rev-vdW-DF2//r2SCAN+rVV10 predicts that the reaction Ru(chd)(CO)2* + H2 → RuH(CO)2(chd·H)* (and then RuC8H10O2 leaves to the gas) on amorphous HfO2 with an OH density of 6.7 nm⁻², functionalized through Ru(chd)(CO)3 → Ru(chd)(CO)2* + CO, chd = cyclohexadiene (lateral cell area: 1.19 nm²) (remark: not checked against measurements; one patch of a glass that a learned potential made) has an energy change of reaction from isolated reactants to adsorbed products of -0.26 eV, a reaction energy to the fully separated products, referenced to the separated reactants of 0.62 eV and a ΔE_des (gaseous product) of 0.88 eV. rev-vdW-DF2//r2SCAN+rVV10 predicts that the reaction CoCp(CO)2 → Co(CO)2* + C5H5* (CoCp(CO)2 = dicarbonyl(cyclopentadienyl)cobalt) at a full inhibitor layer of aniline (bound by aniline → C6H6N* + ½ H2; 2.0 per nm²), less one molecule per cell, on pristine Co(0001) (lateral cell area: 1.47 nm²) (remark: not checked against measurements; other bonds change too) has an energy change of reaction from isolated reactants to adsorbed products of -1.84 eV. RPBE//r2SCAN+rVV10 predicts that the reaction N-H* + RuCp2 → N-Ru(C5H5)* + CpH (RuCp2 = bis(cyclopentadienyl)ruthenium) on (111) face of TiN with a complete NH adlayer in the bulk-continuation nitrogen sites (lateral cell area: 0.93 nm²) (remark: not checked against measurements) has a reaction energy to the fully separated products, referenced to the separated reactants of 1.49 eV. r2SCAN+rVV10 gives the reaction AlEt3 → AlEt2* + Et* (AlEt3 = triethylaluminium) at a full inhibitor layer of butanethiol (bound by BuSH → C4H9S* + ½ H2; 6.1 per nm²) on pristine Cu(111) (lateral cell area: 1.48 nm²) (remark: not checked against measurements; a surface atom is drawn up, over an unknown barrier; includes a rearrangement of the surface; the inhibitors move aside, over an unknown barrier) an energy change of reaction from isolated reactants to adsorbed products of 1.92 eV. r2SCAN+rVV10 gives the reaction MoF6 → MoF5* + F* at a full inhibitor layer of butylphosphonic acid (bound by BuPO3H2 → PC4H10O3* + ½ H2; 5.4 per nm²) on pristine W(110) (lateral cell area: 1.48 nm²) (remark: not checked against measurements; the inhibitors move aside, over an unknown barrier) an energy change of reaction from isolated reactants to adsorbed products of -1.22 eV. optB88-vdW//r2SCAN+rVV10 gives the reaction Hf(MeCp)2Me(OMe) → C14H19HfO* + H* (by C-H scission; Hf(MeCp)2Me(OMe) = methoxo(methyl)bis(methylcyclopentadienyl)hafnium) on pristine Ru(0001) (lateral cell area: 1.01 nm²) (remark: not checked against measurements; other bonds change too) an energy change of reaction from isolated reactants to adsorbed products of -2.44 eV. RPBE//r2SCAN+rVV10 gives the reaction Mo(cht)(CO)3 → MoC10H8O3* (in which its C bonds to the surface's N; Mo(cht)(CO)3 = tricarbonyl(cycloheptatriene)molybdenum) on bare TaN(100), cubic phase, distorted (lateral cell area: 1.54 nm²) (remark: not checked against measurements; a structure isn't fully relaxed; its electronic state is in doubt; the ideal slab's distortion is peculiar to this cell) a ΔE_r for forming the adsorbed products from the non-interacting reactants, with the surface annealed of -0.85 eV. ωB97M-V//r2SCAN+rVV10 predicts that the reaction O-[C4H12NSi]* + MoO2(acac)2 → O-MoO(acac)2(O[C4H12NSi])* (MoO2(acac)2 = bis(acetylacetonato)dioxomolybdenum) at a full inhibitor layer of bis(dimethylamino)dimethylsilane (bound by SiMe2(NMe2)2 + H* → SiC4H12N* + C2H7N; 1.8 per nm²), less one molecule per cell, on amorphous Al2O3 with 7.2×10¹⁴ OH/cm² (lateral cell area: 1.11 nm²) (remark: not checked against measurements; one patch of a glass that a learned potential made; the slab has a lower form) has an energy change of reaction from isolated reactants to adsorbed products of -1.00 eV.